Within RPBE ΔSCF on r2SCAN+rVV10 geometries, a surface Cu atom (bonded to 9 Cu, and to Mo of the adsorbate; 0.2 Å below the adsorbate-free surface's top heavy atom) beside the adsorbed product of the step MoCl4* → MoCl3* + Cl* (earlier: MoCl5 dissociates at its bond to Cl) on bare Cu(111) (coverage 1.14 per nm²) (remark: its lab check passed, but had no case like this; the product may have lower forms) is found to have a core-level Cu 2p3/2 binding energy (from the Fermi level, calibrated to one measured line) of 933.01 eV and a core-level Cu 2p3/2 binding-energy shift (relative to the substrate's own line) of 0.20 eV.